AuSnSb(001) surface (space group P2_13, #198), 10.0 Å film | r²SCAN | surface energy: 0.44 J/m²
SrAuSn2(001) surface (space group Cmcm, #63), 9.3 Å film | v2-sregTM | work function: 3.98 eV
SnPb2O4 (space group P1, #1) | rev-vdW-DF2 | hole mass (harmonic mean over directions): 1.526 m_e | energy of mixing from Sn3O4 and Pb3O4 in the P21/c structure: -49.34 meV/atom
Al3InPAsSb2 (space group Amm2, #38) | PBEsol | formation energy: -0.20 eV per atom
La2GeI2 (space group R-3m), sheet, 3 layers | HSE06+D3 | cleavage energy: 0.15 J/m²
Mo3SiGe5 (space group C2) | HSE06 (remark: doubtful: it includes the strain energy of another functional's geometry) | energy of mixing from MoSi2 and MoGe2 in the P6222 structure: 14.49 meV/atom
Ca2VO3 (space group Immm, #71), neutral O monovacancy (v_{O}) (site 2 of 2), 36-atom cell | HSE06 | calculated widest gap near the Fermi level: 2.784 eV | calculated gap between filled and empty levels: 2.784 eV | net spin moment of the cell: 0.000 μB | largest spin moment on one atom: 2.431 μB
Ir2CuAl4 (space group R-3m, #166) | r²SCAN+D3(BJ)+SOC (remark: doubtful: it includes the strain energy of another functional's geometry) | formation energy: -0.75 eV per atom